Computed values

MeSH adsorbed on amorphous SiO2 with 4.1 Si-CH3 per nm², coverage 0.69 × 10¹⁴ cm⁻², molecular state | r2SCAN+rVV10 (remark: not checked against measurements; one small patch, and a learned potential made the glass) | energy of adsorption, negative when adsorption is favorable -0.46 eV
hydroxylated h-La2O3(0001) with 10.0 OH nm⁻², adsorbed product of the step O-H* + O-Hf(NMe2)3* → (O)2Hf(NMe2)2* + HNMe2 (earlier: Hf(NMe2)4 binds at O-H and loses NMe2 as HNMe2), areal coverage of 0.83 per square nanometer | r2SCAN on r2SCAN+rVV10 geometries (remark: one of several forms of this termination; the surface is metastable, as it has a lower form; the product may have lower forms) | vacuum-level shift upon adsorption (vs. the adsorbate-free surface) 0.72 eV
nickel monoaluminide in Pm-3m, randomly located nitrogen interstitial defects (N_i), 6.1 for every 100 atomic sites of the perfect crystal | DFT-PBEsol | minimum interatomic distance r_min for N-N pairs 2.68 Å | shortest N–Al distance 1.87 Å | shortest N–Ni distance 1.85 Å | minimum interatomic distance r_min for Al-Al pairs 2.70 Å | shortest Al–Ni distance 2.26 Å | minimum interatomic distance r_min for Ni-Ni pairs 2.34 Å
zirconium diboride in P6/mmm, Co-for-B substitution | DFT (r2SCAN) (remark: not checked against measurements; may not be converged with the cell's size) | defect formation energy of dissolved Co, chemical potentials fixed by bulk Co and bulk B 2.98 eV
a-InGaZnO4 (cooling rate 270 K/ps), In atom (neighbours O at 2.05, 2.13, 2.14, 2.15 and 2.27 Å; nearest metal Ga at 2.99 Å; 3.97 Å from the defect) at an O vacancy holding one H (charge 0; as H on metal; the missing O was bonded to 2 In and 1 Zn; nearest metals In at 1.8 Å, In at 2.0 Å, In at 2.6 Å, Ga at 3.2 Å and Ga at 3.3 Å) | LAK on r2SCAN geometries (remark: a learned potential made the glass; this form is never the stable one in HSE06) | s-orbital spin population in the atom's PAW sphere 0.015 electrons | p-electron spin moment of the atom within its PAW sphere 0.025 electrons | d spin density integrated over the atom's PAW sphere 0.012 electrons
Σ99 (557)[1-10] symmetric tilt grain boundary in diamond-cubic C | DFT (r2SCAN) (remark: not checked against measurements; a lower structure may exist) | work of separation, W_sep 6.64 J/m²
Zn17Y2 in R-3m, at the r2SCAN equilibrium geometry | hybrid DFT (HSE06) | ρ₀λ product along a (constant mean free path approximation) 20.3 ×10⁻¹⁶ Ω m² | ρ₀λ product along c (constant mean free path approximation) 19.2 ×10⁻¹⁶ Ω m² | resistivity-mean free path product ρλ in the constant-λ approximation (from the orientationally averaged conductivity) 19.9 ×10⁻¹⁶ Ω m²
the (30-37)[1-210] symmetric tilt grain boundary in hcp Ru | DFT-PBEsol (remark: not checked against measurements) | work of separation, W_sep 5.70 J/m²
wurtzite zinc oxide, Ge-for-Zn substitution, most stable configuration of each charge state | DFT (r2SCAN) (remark: not checked against measurements) | relaxation volume of the defect with charge +2, electron chemical potential at the VBM 6.5 Å^3 | relaxation volume (charge state +2, electron reservoir at the CBM) 9.8 Å^3 | sensitivity of the defect formation energy to biaxial tensile strain in the (001) plane, charge state +2, electron chemical potential at the VBM -88 meV/% | dE^f/dε under [100] uniaxial tension, charge state +2, EF = EV -23 meV/%
4H-silicon carbide, O interstitial paired with the O interstitial, 4H polytype, charge +1, spin 1/2, about Cs symmetry, nucleus: O with 1 C at 1.39 Å and 2 Si at 1.70 to 1.71 Å, part of the defect, 1.39 Å from the atom with the most spin | hybrid DFT (HSE06) (remark: this charge is never the stable one) | principal component of A(¹⁷O) with the smallest absolute value -8.43 MHz | oxygen-17 hyperfine interaction tensor eigenvalue with the middle absolute value -9.22 MHz | largest-magnitude principal value of the ¹⁷O hyperfine tensor -26.9 MHz | core correction A1c to the ¹⁷O Fermi-contact hyperfine coupling 2.52 MHz
amorphous HfO2 with 6.7 OH/nm², reaction O-H* + Hf(OtBu)4 → O-Hf(OtBu)3* + tBuOH (Hf(OtBu)4 = tetrakis(tert-butoxo)hafnium) at a full inhibitor layer of aniline (bound by aniline + OH* → C6H6N* + H2O; 4.2 per nm²), less one molecule per cell,, 10 Pa gas pressure, 1.19 nm² cell | transition-state theory on rev-vdW-DF2//r2SCAN+rVV10 (remark: not checked against measurements; a surface atom is drawn up, over an unknown barrier; an unconfirmed saddle; one patch of a glass that a learned potential made; with estimated vibrations) | lg(k_rev/s⁻¹), T = 250 °C 13.0 | log10 of the probability of reaction per gas-surface collision at 250 °C -16.3
(10-10) face of GaN whose topmost Ga atoms each carry one NH2 and whose topmost N atoms each carry one H, band of the antisymmetric Ga-N stretch of NH bonded to three Ga (mixed with the skeletal bend at NH bonded to three Ga; skeletal bend at Ga bonded to four N; 11 modes per cell), A_cell = 1.0 nm² | rev-vdW-DF2 (remark: not checked against measurements; less sure, as it couples to atoms that were held) | IR intensity per cell with the field normal to the surface 12 km/mol
Sn_Co substitution at the Σ11 (113)[1-10] STGB in CaF2-type CoSi2, solute coverage 1.07 atoms/nm² | RPBE (remark: not checked against measurements) | segregation energy at the most favorable site relative to the corresponding bulk CoSi2 site, negative if segregating -0.95 eV
aqueous [Sn(C2H4NO2)(H2O)2]⁺, distorted seesaw, singlet, ligand bound by 1 amine N and 1 carboxyl O; ligand, in any protonation state: glycinate | B3LYP-D4/C-PCM with no outer waters | r(O–H) for the most positive H 0.973 Å | zero-point vibrational energy (ZPVE) 310.2 kJ/mol | coordination number of Sn 4
anti-rutile dititanium nitride, at the r2SCAN equilibrium geometry | HSE06 + Boltzmann transport with a constant mean free path (remark: not checked against measurements) | three-axis average of the transverse orbital MR at a field-mean free path product of 100 T nm 1.2 % | three-axis average of the transverse orbital MR at a field-mean free path product of 1000 T nm 37 % | three-axis-averaged longitudinal orbital magnetoresistance at Bλ = 100 T·nm 0.68 % | three-axis-averaged longitudinal orbital magnetoresistance at Bλ = 1000 T·nm 22 %
AlMe2(OiPr) adsorbed on Si(111), with one H on each top Si atom, coverage 0.87 per nm², intact | RPBE-D3//r2SCAN+rVV10 (remark: not checked against measurements; counts from the monomer, though the vapour can be largely dimers) | energy of adsorption, negative when adsorption is favorable -0.47 eV
zinc-blende gallium arsenide, Cu-for-Ga substitution, atoms exchanged with reservoirs of the pure elements | rev-vdW-DF2 with HSE06 band edges (remark: not checked against measurements) | defect formation energy at mid-gap 1.40 eV | most stable charge state with the Fermi level at midgap -2 e
the reaction CH3CCH2* → CH3CCH* + H* on Si-terminated C49-TiSi2(021) (axes a < c < b) | rev-vdW-DF2 (remark: this method missed its lab check) | forward activation barrier from the adsorbed reactant 0.53 eV
hydroxylated ZrO2 (monoclinic) (-111), 4.5 bridging OH/nm^2, reaction OH* + aniline → NHPh* + H2O (surface group's replacement), lateral cell area of 1.33 nm² | HSE06-D3(BJ)//r2SCAN+rVV10 (remark: not checked against measurements) | ΔE_ads before reaction (negative if bound) -1.57 eV
beta-Si3N4 in P63/m, Al on Si's site next to interstitial H, charge -1, spin 1/2, about Cs symmetry, nucleus: H with 3 N at 2.37 to 2.51 Å, 1 Al at 2.59 Å and 1 Si at 2.71 Å, part of the defect and with the most spin | DD-PBE0 on HSE06 geometries (remark: this charge is never the stable one) | ¹H isotropic hyperfine coupling constant 1356 MHz | T(¹H) (A∥ = A_iso + 2T) 1.19 MHz | local spin population from Voronoi analysis 0.801 electrons
elementary step CH2NH* → CH2N* + H* at the Hf/N-terminated (100) surface of HfN | harmonic transition-state theory on rev-vdW-DF2 (remark: this method missed its lab check on barriers; the program warned about an electronic state) | base-10 logarithm of the forward reaction rate constant in s⁻¹ at 200 °C -1.4 | base-10 logarithm of the forward reaction rate constant in s⁻¹ at 300 °C 1.1 | base-10 logarithm of the forward reaction rate constant in s⁻¹ at 400 °C 2.9 | log10 of the reverse reaction rate per site in s⁻¹ at unit coverages and 300 °C 1.5 | log₁₀ of the surface reaction probability per collision from the gas phase at 300 °C 0.0
amorphous Al2O3 with 7.2 OH/nm², reaction C6H6O3P* + H* → PhPO3H2 at a full inhibitor layer of phenylphosphonic acid (bound by PhPO3H2 + OH* → PC6H6O3* + H2O; 3.6 per nm²), slab cell with a surface area of 1.11 nm² | ωB97M-V//r2SCAN+rVV10 (remark: r2SCAN+rVV10 missed its lab check on layers' densities and losses; one patch of a glass that a learned potential made; other bonds change too; the slab has a lower form) | reaction energy to the adsorbed products 1.56 eV | energy change of reaction, with the gaseous product released from the surface 4.36 eV | desorption energy E_des of the gas-phase product 2.79 eV
H2O2 adsorbed on Cu(111) | detailed balance with unit sticking on rev-vdW-DF2 (remark: this method missed its lab check on binding energies) | log₁₀ of the desorption rate coefficient in s⁻¹ at 200 °C 11.4 | log₁₀ of the desorption rate coefficient in s⁻¹ at 300 °C 12.0 | log₁₀ of the desorption rate coefficient in s⁻¹ at 400 °C 12.3
a-Si2N2O surface with 1.7 NH2 nm⁻², 3.4 OH nm⁻² and 3.4 NH nm⁻², reaction O-H* + SiH3Cl → O-SiH3* + HCl, slab cell with a surface area of 1.18 nm² | rev-vdW-DF2//r2SCAN+rVV10 (remark: r2SCAN+rVV10 missed its lab check on barriers; its edge-sharing tetrahedra may be unusually reactive; one patch of a glass that a learned potential made; the slab has a lower form) | ΔE‡ (from the adsorbed state) 0.64 eV | ΔETS (vs. separated reactants) 0.26 eV
gas-phase formation of the bare Cu⁺ ion via e⁻ + Cu(N2) → Cu⁺ + N2 + 2e⁻ | r2SCAN-D4//ωB97X-D3(BJ) (remark: not checked against measurements) | thermodynamic threshold energy at 0 K 8.29 eV
two-atom system of uncharged H and Mn in free space, lowest potential curve found, separated-atom asymptote set to zero | scalar-relativistic CCSD(T) (remark: not checked against measurements; less sure, as one determinant describes the pair poorly) | pair interaction energy at an interatomic distance of 1.1 Å 1.771 eV | pair interaction energy at an interatomic distance of 1.2 Å 0.428 eV | pair interaction energy at an interatomic distance of 1.3 Å -0.423 eV
reaction Mo((CH3)3CNH)((CH3)3CN)(NH3)* → Mo((CH3)3CNH)((CH3)3CN)(NH2)* + H* on Mo/N-terminated β-Mo2N(001) | harmonic transition-state theory on RPBE//rev-vdW-DF2 (remark: the program warned about an electronic state; the barrier may be too low, as DFT didn't follow the whole path) | base-10 logarithm of the forward reaction rate constant in s⁻¹ at 200 °C 4.9 | base-10 logarithm of the forward reaction rate constant in s⁻¹ at 300 °C 6.2 | base-10 logarithm of the forward reaction rate constant in s⁻¹ at 400 °C 7.1 | log10 of the reverse reaction rate per site in s⁻¹ at unit coverages and 300 °C 3.6
sulfur on Si sites in the tetragonal WSi2(110) / Ta-terminated WC-type TaN(0001) coincidence interface, on the most strongly compressed Si site, 0.71 nm²/solute, 4:9 matched surface cells, rotated 0.2°, TaN strained by 3.1%/2.3% | DFT (r2SCAN) (remark: not checked against measurements; an idealized interface, with no sites tried inside the TaN) | ΔE_seg from a substitutional site in bulk WSi2 (negative = attractive) -0.40 eV
TaI5 in Pnma | rev-vdW-DF2 (remark: not checked against measurements) | heat of formation at 298 K from solid tantalum and I2 gas at 1 bar, with harmonic phonons -0.761 eV/atom
Ta(NH)F4*-to-Ta(HF)NF3* step on an ε-TaN(10-11) slab terminated by N atoms | optB88-vdW//rev-vdW-DF2 (remark: this method puts whole depositions too far uphill) | ΔrE for separately adsorbed species 1.17 eV
Sr-doped polar orthorhombic HfO2 (Pca2₁) with Sr on 3.12% of cation sites and charge-compensating vacancies on 1.56% of O sites, (111) layer under equibiaxial strain of 0%, one Hf31SrO63 special quasi-random cell, domain-wall-free polarization reversal through the tetragonal phase | r2SCAN+rVV10 (remark: the tetragonal structure is distorted) | mean anion displacement between the two polarization states, relative to the cations 0.535 Å | effective charge of an anion over its travel -1.95 e
8-formula-unit anatase TiO2 supercell with 1 Si substituted for Ti, unstressed | r2SCAN+rVV10 (remark: this method missed its lab check; these methods wrongly put other TiO2 phases below rutile) | total energy with respect to the rutile phase 5.3 meV per formula unit